Computed values

formula, symmetry, method, "calculated direct–fundamental quasiparticle gap difference (G₀W₀, electron–hole interaction neglected) [eV]"
CdZr(BO3)2, "R-3, #148", G₀W₀@r2SCAN, 0.52
Na2PdP2S6, "C2/m, #12", G₀W₀@r2SCAN, 0.30
NaPdPCl6, "P-1, #2", G₀W₀@r2SCAN, 0.02
CsNbO2F2, Amm2, G₀W₀@r2SCAN, 1.19
RbK(IO3)2, "R3, #146", G₀W₀@r2SCAN, 0.03
CaMg2P2, P-3m1, G₀W₀@r2SCAN, 0.99
Na2SrSnSe4, Fmm2, G₀W₀@r2SCAN, 0.35
SrGeO3, "P-1, #2", G₀W₀@r2SCAN, 0.14
KBa2AgO4, "P4/mmm, #123", G₀W₀@r2SCAN, 0.11
cubic perovskite RbCaF3, -, G₀W₀@r2SCAN, 0.13